First-principles data

As$_{2}$Cd$_{2}$Sr (P$\bar{3}$m1), +1.2% equibiaxial strain in (0001) by PET-MAD-S 1.6 (machine-learned potential) (remark: without LO-TO splitting) => highest Γ-point phonon frequency 158 1/cm